DFT results

Q: What does GGA-PBE give for ordered Cs0.5Rb0.5Au (space group I41/amd, No. 141)?
A: The ρ_calc is 5.26 g/cm^3, the decomposition energy (negative if stable) is 33 meV/atom and the E_coh is 2.18 eV per atom.

Task: estimate the r²SCAN result for Be2AlCl2F5 (space group C2/m, No. 12).
Answer: ρ_calc 2.27 g/cm^3, decomposition energy (negative if stable) 24 meV/atom and E_coh 4.89 eV per atom

Task: estimate the r²SCAN result for KNaCuAs (space group Pmmn, No. 59).
Answer: ρ_calc 3.42 g/cm^3 and E_coh 2.60 eV per atom

Q: What does r2SCAN+rVV10 give for SrCaSb (space group Pnma)?
A: The ρ_calc is 4.11 g/cm^3, the decomposition energy (negative if stable) is 86 meV/atom, the E_coh is 3.36 eV per atom and the N(EF) is 0.22 per eV per atom.

Q: What does r2SCAN+rVV10 give for NaLi2Zn3P3 (space group P3m1, No. 156) (spin-paired calculation)?
A: The ρ_calc is 3.63 g/cm^3 and the E_coh is 2.66 eV per atom.

Q: What does r²SCAN give for Eu2Si2O7 (space group C2/m, No. 12)?
A: The ρ_calc is 5.23 g/cm^3 and the E_coh is 6.20 eV per atom.
Experimentally, Eu2Si2O7 (type F (triclinic), P-1) has a density of 5.33 g/cm³ (powder, X-ray density).

Q: What does r²SCAN give for Li3Tc3Ir4Ag2 (space group P-6m2, No. 187)?
A: The ρ_calc is 12.41 g/cm^3, the E_coh is 4.98 eV per atom and the N(EF) is 0.62 per eV per atom.

Task: estimate the r²SCAN result for KHg2 (space group P6222, No. 180) (spin-paired calculation).
Answer: ρ_calc 7.69 g/cm^3, E_coh 0.81 eV per atom and N(EF) 0.64 per eV per atom
Measurements on KHg2 (α, KHg2 type, orthorhombic, Imma) find a density of 7.95 g/cm³.

Task: estimate the r²SCAN result for La3Pd2Sn3 (space group Cmcm).
Answer: ρ_calc 7.69 g/cm^3, decomposition energy (negative if stable) 9 meV/atom, E_coh 4.68 eV per atom and N(EF) 0.39 per eV per atom

Q: What does r²SCAN give for WRe2Al (space group Fm-3m, No. 225)?
A: The ρ_calc is 16.41 g/cm^3, the decomposition energy (negative if stable) is 46 meV/atom, the E_coh is 6.84 eV per atom and the N(EF) is 0.46 per eV per atom.

Q: What does r2SCAN+rVV10 give for SrPb3 (space group Pm-3m, No. 221)?
A: The ρ_calc is 9.62 g/cm^3, the decomposition energy (negative if stable) is -54 meV/atom, the E_coh is 3.27 eV per atom and the N(EF) is 0.24 per eV per atom.

Task: estimate the GGA-PBE result for Ba4LaBiSe4 (space group P4/nmm, No. 129).
Answer: ρ_calc 5.46 g/cm^3, decomposition energy (negative if stable) 11 meV/atom, E_coh 4.35 eV per atom and N(EF) 0.019 per eV per atom